Simulation summary

MnFe2O4 in Fd-3m by PBEsol (remark: doubtful) => average DOS within approximately ±0.4 eV of the Fermi level 0.746 states/eV per atom, spin polarization near the Fermi level -70.04 %
Al3N2P in P3m1, no. 156 by BLYP => average DOS within approximately ±0.4 eV of the Fermi level 0.039 states/eV per atom
AlGa2InSe6 in R3, no. 146, neutral interstitial gallium (Ga(i)), simulation box of 30 atoms by PBEsol => average DOS within approximately ±0.4 eV of the Fermi level 0.133 states/eV per atom
NbTi2TaO8 in Pmmm, no. 47 by r2SCAN => average DOS within approximately ±0.4 eV of the Fermi level 0.425 states/eV per atom, spin polarization near the Fermi level 56.36 %, maximum atom-resolved spin moment 0.475 μ_B
ε-HfH2 in I4/mmm, no. 139, substitutional tungsten on the hafnium site (WHf), 1 in every 16 substituted by r2SCAN+rVV10 => average DOS within approximately ±0.4 eV of the Fermi level 0.241 states/eV per atom
ordered W0.8Mo0.2N in Amm2, no. 38, substitutional sulfur on the nitrogen site (SN) (site 3 of 5), 20% S-doped by PBE => average DOS within approximately ±0.4 eV of the Fermi level 0.501 states/eV per atom
Fe2MnPtNi4 in Pmm2 by LDA => average DOS within approximately ±0.4 eV of the Fermi level 1.135 states/eV per atom, spin polarization near the Fermi level -20.40 %, maximum atom-resolved spin moment 2.784 μ_B
SnHgNa2 in F-43m, no. 216, substitutional gold on the mercury site (AuHg), 1 in every 8 substituted by PBEsol => average DOS within approximately ±0.4 eV of the Fermi level 0.167 states/eV per atom
Fe7Ru in P-6m2, neutral Fe vacancy (site 3 of 3), 24-atom cell by LDA (remark: doubtful: the cells may be in different spin or electronic states, so their differences needn't come from the stated change) => average DOS within approximately ±0.4 eV of the Fermi level 1.501 states/eV per atom
Ru2TaTi in P4/mmm, no. 123, neutral titanium-on-tantalum antisite (TiTa), simulation box of 32 atoms by r2SCAN (remark: doubtful) => average DOS within approximately ±0.4 eV of the Fermi level 0.603 states/eV per atom
MoSiC2 in P6_3mc, no. 186 by PBE => average DOS within approximately ±0.4 eV of the Fermi level 0.447 states/eV per atom
hexagonal-diamond Ge in P6_3/mmc, no. 194 by GFN1-xTB (tight binding) => average DOS within approximately ±0.4 eV of the Fermi level 0.092 states/eV per atom